We ran r2SCAN+U+rVV10 on monoclinic VMoCl4 [P2/c] and found that its volume is 24 Å³/atom.

We ran DFT (r2SCAN) on rhombohedral Mn3Al8O18 [R-3] and found that its volume is 9 Å³/atom.

When monoclinic NbOBr2Cl [C2] is calculated with r2SCAN+rVV10, the volume is 25 Å³/atom.

When triclinic Be4In3Al5S16 [P1] is calculated with DFT (r2SCAN), the volume is 21 Å³/atom.